Simulation summary

1. Be4WO7 (F-43m): r2SCAN electron band mass 1.40 mₑ
2. RaAsH (R3m): r2SCAN+rVV10 energy separation between the two highest valence bands 0.00 eV
3. ZnFeSi2O6 (C2/c): r2SCAN+U shifted to the HSE06 gap direct absorption onset at α = 1 μm⁻¹ 5.32 eV, calculated E_onset − E_g 2.14 eV, direct absorption onset at α = 10 μm⁻¹ 6.37 eV, absorption coefficient at 589 nm from direct transitions 0.00 per μm, photovoltaic efficiency limit of a 0.5 μm film from direct optical transitions 0.0 %
4. C11H12Cl3N2O2PS (P-1): r2SCAN+rVV10 H–N nearest-neighbor distance 1.03 angstrom, C–H nearest-neighbor distance 1.08 angstrom, C–N nearest-neighbor distance 1.31 angstrom, C–C nearest-neighbor distance 1.35 angstrom, H–P nearest-neighbor distance 1.42 angstrom, P–O nearest-neighbor distance 1.50 angstrom
5. Sr2FeAlO6 (strontium iron aluminum oxide) (P4/mmm): r2SCAN+U plasma frequency ω_p 2.92 eV, root-mean-square Fermi velocity 3.66 ×10⁵ m/s, ρ_0λ product 24.7 ×10⁻¹⁶ Ω m², minimum plasma frequency 1.81 eV, plasma frequency along the direction where it is highest 3.35 eV, resistivity–mean free path product along the best axis 20.7 ×10⁻¹⁶ Ω m²
6. La-Zn-Ga-Al compound La2Zn3GaAl4 (P-4m2): r2SCAN electric field gradient V_zz at La 5.08 ×10²¹ V/m², quadrupole asymmetry parameter for lanthanum 0.53, magnitude of the La quadrupole coupling constant 25.3 MHz, highest ν_NQR(La) 5.26 MHz, electric field gradient V_zz at Ga -5.77 ×10²¹ V/m², quadrupole asymmetry parameter for gallium 0.00
7. BaSr3Bi2O (barium strontium bismuth oxide) (I4mm): r2SCAN+rVV10 electric field gradient V_zz at Ba 4.33 ×10²¹ V/m², quadrupole asymmetry parameter for barium 0.00, magnitude of the Ba quadrupole coupling constant 24.7 MHz, highest ν_NQR(Ba) 12.4 MHz, electric field gradient V_zz at O 2.26 ×10²¹ V/m², quadrupole asymmetry parameter for oxygen 0.00
8. NaNb10O18 (P21/c): r2SCAN avg. Bader vol. (Na) 9.8 Å^3, avg. Bader vol. (Nb) 10.9 Å^3, avg. Bader vol. (O) 13.1 Å^3